DFT results

With r²SCAN+rVV10, we obtain for a surface O atom (bonded to Ga and In, and to Ga of the adsorbate; 0.4 Å below the adsorbate-free surface's top heavy atom; one of 2 alike) beside the adsorbed product of the step O-H* + O-GaEt2* → (O)2GaEt* + C2H6 (earlier: GaEt3 binds at O-H and loses Et as C2H6) on amorphous InGaZnO4 with a surface OH density of 6.9 nm⁻² (coverage 0.86 × 10¹⁴ cm⁻²) (remark: one small patch, and a learned potential made the glass; the surface is metastable, as it has a lower form; the product may have lower forms) an internuclear distance of the oxygen-gallium bond of 1.89 Å, an internuclear distance of the oxygen-indium bond of 2.05 Å and a distance from surface O to the bonded Ga atom of the adsorbate of 1.93 Å.